RPBE predicts that off-center substitutional N at the Al site in Al₃Ni₅ (space group Cmmm) (the 2b Al site, with the a axis shorter than b) (remark: not checked against measurements) has a defect formation energy relative to the lowest-energy N site at the Ni-rich limit where a native defect becomes spontaneous of 0.34 eV, a defect formation energy relative to the lowest-energy N site at the Al-rich limit where a native defect becomes spontaneous of 0.88 eV and a defect formation energy relative to the lowest-energy N site, with chemical potentials halfway between their extremes of 0.61 eV.

RPBE//r2SCAN+rVV10 predicts that the reaction hexyne → C6H9* + H* (by C-H scission; hexyne = 3-hexyne) on pristine Cu(111) (0.88 nm² surface unit cell) (remark: r2SCAN+rVV10 missed its lab check on barriers) has a surface reaction barrier starting from the adsorbed state of 1.33 eV and a transition-state energy relative to the separated reactants of 1.42 eV.

HSE06 on r2SCAN geometries predicts that an O atom (bonded to 1 In, 1 Ga and 2 Zn; 3.76 Å from the defect) at an O vacancy (charge 0; the missing O was bonded to 1 Ga and 2 Zn; nearest metals Ga at 1.4 Å, Zn at 1.8 Å, Ga at 2.9 Å, Zn at 3.1 Å and Ga at 3.8 Å) in low-density amorphous structure of InGaZnO₄ at 5.53 grams per cubic centimetre (remark: such values missed their lab check; a learned potential made the glass) has a ¹⁷O quadrupolar coupling constant C_Q of 2.45 MHz.

r2SCAN-D4//ωB97X-D3(BJ) predicts that the pre-reactive complex for the protonolysis reaction MoCl₄ + HCOOH → Mo(HCOO)Cl₃ + HCl in the gas phase (2S+1 = 3) (remark: not checked against measurements) has a ΔH_298 with respect to the isolated reactants of -67.0 kJ/mol.

scalar-relativistic MP2 predicts that an isolated system of one neutral nickel atom and one neutral technetium atom (lowest electronic state found, relative to the separated-atom limit) (remark: not checked against measurements) has an interaction energy at a separation of 0.3 Å of 7749.9 eV, an interaction energy at a separation of 0.35 Å of 5203.6 eV, an interaction energy at a separation of 0.4 Å of 3611.6 eV, an interaction energy at a separation of 0.45 Å of 2572.6 eV, an interaction energy at a separation of 0.5 Å of 1886.4 eV and an interaction energy at a separation of 0.6 Å of 1017.8 eV.

RPBE//r2SCAN+rVV10 predicts that an inhibitor layer of FC6H4NH2 (bound by FC6H4NH2 → C6H5NF* + ½ H2) on bare Mo(110) (1.54 nm² cell) (remark: r2SCAN+rVV10 missed its lab check on layers' densities and losses) has a differential adsorption reaction energy per molecule, 0 → 0.7 molecules/nm² (negative = exothermic) of -0.95 eV, a differential adsorption reaction energy per molecule, 0.7 → 1.3 molecules/nm² (negative = exothermic) of -0.71 eV and a differential adsorption reaction energy per molecule, 1.3 → 2 molecules/nm² (negative = exothermic) of -0.56 eV.

r²SCAN gives Ir on Al's site in Al3Sc (space group Pm-3m) (remark: not checked against measurements) a defect formation energy relative to the lowest-energy Ir site at the Al-rich limit where a native defect becomes spontaneous of 0.00 eV, a defect formation energy relative to the lowest-energy Ir site at the Sc-rich limit where a native defect becomes spontaneous of 0.00 eV and a defect formation energy relative to the lowest-energy Ir site, with chemical potentials halfway between their extremes of 0.00 eV.

HSE06 predicts that a regular O atom near the interface of amorphous SiO2 on β-Ga2O3(-201) (1.3 Å into the amorphous SiO2 from interface 2, total charge +1, reaction: among the atoms of O-H, a step that breaks Ga-O, Ga-O and O-H and forms O-H) (remark: one path at one site in one model; a more direct path may be much lower; not checked against measurements) has an activation barrier in the forward direction of 0.76 eV.